Computed values

compound  symmetry  system  method  remark  result  experiment
hafnium vanadium carbide (Hf2V2C3)  I4/mmm  -  HSE  doubtful: it includes the strain energy of another functional's geometry  E_f -0.59 eV per atom  -
TiIrGeSi  P4mm  with the lattice vectors of RuIrGeSi  HSE  -  electronic DOS in a window of about ±0.2 eV centered on the Fermi energy 0.333 states/eV per atom; average Fermi velocity 5.233 10⁵ m/s  -
silver copper antimonide (AgCuSb)  P4/nmm  -  r²SCAN  -  average volume per atom 18.8 Å^3/atom  -
Ge2Sn4SiC  Amm2  +1.6% uniaxial strain along [100]  r²SCAN  -  frequency of the lowest Γ-point optical mode (negative values denote imaginary frequencies) 47.90 cm⁻¹  -
ZnAl2Se3Te  P1  -  DFT-LDA  -  calculated bandgap 1.85 eV  -
LaPdNiP2  I-4m2  -  PBEsol+DMFT  -  largest screened d-shell local moment in the paramagnetic phase 0.047 μB; largest instantaneous d-electron local moment 0.966 μB; QP mass enhancement 1.144  -
ordered BeHgSe0.5S1.5  Pm  -  HSE  -  calculated bandgap 1.99 eV  -
chalcopyrite CuInTe2  -  uniaxially strained by -3% along [100]  r²SCAN  without LO-TO splitting  maximum zone-center phonon frequency (no LO-TO splitting) 173 cm⁻¹  -
YRhAuCd intermetallic  Pmmm  -  GGA-PBEsol  -  electronic DOS in a window of about ±0.2 eV centered on the Fermi energy 0.604 states/eV per atom; average Fermi velocity 4.912 10⁵ m/s; Hill-averaged shear modulus G_H 23.81 GPa; aggregate Young's modulus Y (VRH) 66.95 GPa; directionally averaged bare plasma frequency 5.519 eV; product of resistivity and electron mean free path, averaged over directions 10.20 10⁻¹⁶ Ω m²  -
DyRuAsO  P4/nmm  -  HSE  -  magnetization M 1.25 Bohr magnetons per atom  -
zirconium vanadium boride (ZrVB4)  Immm  -  PET-OMat-S (machine-learned potential)  -  average volume per atom 9.2 Å^3/atom  -
calcium niobium oxide (CaNb2O6)  C2/m  -  r²SCAN  -  D_calc 4.301 g cm⁻³; mean NN distance 1.915 Å; unit-cell edge length a 9.997 Å; b-axis lattice constant 3.816 Å; c-axis lattice parameter 7.240 Å; angle between the a and c axes of the conventional cell 115.9 °  CaNb2O6 (orthorhombic, Pbcn): density = 4.7 g/cm³ (single crystal, directly measured, not X-ray, direct density measurement)